First-principles data

Within harmonic transition-state theory on optB88-vdW//rev-vdW-DF2, the reaction AlH3(N(CH3)3)* → AlH3* + N(CH3)3* on Al/Co-terminated CoAl(110) precovered with 6.6 Cl per nm² (slab cell with a surface area of 0.91 nm²) (remark: the same calculation in rev-vdW-DF2 missed its lab check on clean surfaces' barriers; the layer rearranges into a higher form than its reference, and a lower one may exist; no saddle was found on the path; may be too fast, as any rise to the separated fragments isn't counted) is found to have a log10 of the rate constant of the forward reaction in s⁻¹ at 200 °C of 5.8, a log10 of the rate constant of the forward reaction in s⁻¹ at 300 °C of 7.6 and a log10 of the rate constant of the forward reaction in s⁻¹ at 400 °C of 8.9.

Within r²SCAN, Ti-site S (STi) in titanium nitride (TiN) (remark: not checked against measurements) is found to have a lowest eigenvalue of the elastic dipole tensor (positive for lattice expansion) of 5.0 eV, a P_2, elastic dipole tensor eigenvalue with P_1 ≤ P_2 ≤ P_3 (positive for expansion) of 5.0 eV and a highest principal component of the elastic dipole tensor, P_max (positive for expansion of the host) of 10.7 eV.

The band of the wag of CH2 bonded to two C (mixed with the bend of CH bonded to two C and Ir; C-C stretch of CH2 bonded to two C; the higher in wavenumber of 2 such; one mode per cell) at the reacting site after the step O-H* + Ir(MeCp)(chd) → O-Ir(chd)* + MeCpH (chd = 1,3-cyclohexadiene) on α-cristobalite SiO₂(101) with a single-silanol density of 4.9 nm⁻² (1.6 nm² per periodic cell) was studied in r²SCAN+rVV10 (remark: not checked against measurements; the product may have lower forms), where its integrated IR absorption intensity per cell, polarised along the surface normal equals 0.6 km/mol.

P on N's site next to interstitial N in wurtzite GaN [P63mc] (charge 0, spin 1/2, about Cs symmetry, nucleus: Ga with 4 N at 1.90 to 1.94 Å and 1 P at 2.67 Å, 2.67 Å from the atom with the most spin, mean of 2 alike) was studied in HSE06, where its C_Q(⁶⁹Ga) equals 34.5 MHz, its η equals 0.26, its integrated spin magnetization in the atom's Voronoi volume equals 0.010 electrons, its s contribution to the site's PAW-sphere spin magnetisation equals 0.002 electrons, its p contribution to the site's PAW-sphere spin magnetisation equals 0.004 electrons and its integrated d spin density inside the atomic PAW sphere equals 0.009 electrons.

A Ga atom (bonded to 4 O; 2.31 Å from the defect) at interstitial H (charge -1; as H on metal; nearest metals In at 1.9 Å, In at 2.1 Å, Ga at 2.3 Å, Ga at 2.6 Å and In at 2.8 Å) in amorphous mixed oxide of indium, gallium and zinc in the atomic proportions 10:1:1 was studied in r²SCAN (remark: such values missed their lab check; a learned potential made the glass; usually not the lowest form at this charge), where its C_Q(⁷¹Ga) equals 14.6 MHz and its quadrupole asymmetry parameter η equals 0.13.

Al-site Cr (CrAl) in aluminum nitride (AlN) (charge 0, spin 3/2, about Cs symmetry, nucleus: Al with 4 N at 1.89 to 1.90 Å, 3.13 Å from the atom with the most spin) was studied in PBEsol on HSE06 geometries, where its ²⁷Al nuclear quadrupole coupling constant (NQCC) equals 2.01 MHz and its integrated spin magnetization in the atom's Voronoi volume equals 0.009 electrons.

SiCl₃I* → SiCl₃* + I* on the Si-terminated Mo₅Si₃(110) surface was studied in RPBE//rev-vdW-DF2, where its apparent activation energy relative to the gas-phase reactant equals 0.55 eV.

Within r²SCAN+rVV10, Y- and Mo-codoped o-Hf₀.₅Zr₀.₅O₂ (Pca2₁), Y at 12.5% and Mo at 6.25% of the cation sublattice (fully relaxed, single Hf₁₃Zr₁₃Y₄Mo₂O₆₄ SQS) (remark: not checked against measurements) is found to have a lattice constant a of 5.290 Å, a b lattice parameter of 5.074 Å and a c lattice parameter of 5.094 Å.